{"formula": "Ge4Ni3Ru5", "sg": "Pmm2", "xc": "DFT-PBEsol", "ΔHf [eV per atom]": -0.10}
{"formula": "HfSiO4", "sg": "P-6m2", "xc": "DFT-PBEsol", "ΔHf [eV per atom]": -3.11, "observed": "HfSiO4 (hafnon (zircon structure), I41/amd): formation enthalpy -2050.6 kJ/mol, or -3.5422 eV/atom (298 K, drop solution calorimetry)"}
{"formula": "fluorite titania", "sg": "Fm-3m", "xc": "DFT (LDA)", "ΔHf [eV per atom]": -3.18, "observed": "TiO2 (phase not stated): formation enthalpy -944.7 kJ/mol (298 K)"}
{"formula": "CoMnS", "sg": "P-43m", "xc": "SevenNet-l3i5 (machine-learned potential)", "ΔHf [eV per atom]": -0.02}
{"formula": "monoclinic copper germanium sulphide", "sg": "Cc", "xc": "optB88-vdW", "ΔHf [eV per atom]": -0.46, "observed": "formation enthalpy -226 kJ/mol, or -0.39 eV/atom (298 K, EMF)"}
{"formula": "Ag2Cu2SeTe", "sg": "P4mm", "xc": "PET-OMAD-S (machine-learned potential)", "ΔHf [eV per atom]": 0.00}
{"formula": "Zr2Hf3", "sg": "R-3m", "xc": "PET-OMat-S (machine-learned potential)", "ΔHf [eV per atom]": 0.15}
{"formula": "MoReTe4", "sg": "P-6m2", "xc": "LAK", "remark": "doubtful: it includes the strain energy of another functional's geometry", "ΔHf [eV per atom]": 0.00}
{"formula": "CdZnAl4O8", "sg": "F-43m", "xc": "TPSS", "ΔHf [eV per atom]": -2.60}
{"formula": "Ga5InSb6", "sg": "R3", "xc": "SevenNet-0 (machine-learned potential)", "ΔHf [eV per atom]": -0.13}
{"formula": "KNaNbO6Ta", "sg": "Pmmm", "xc": "DFT-PBE", "ΔHf [eV per atom]": -2.60}
{"formula": "Co3Cu", "sg": "Cmmm", "xc": "DFT-PBEsol", "ΔHf [eV per atom]": 0.12}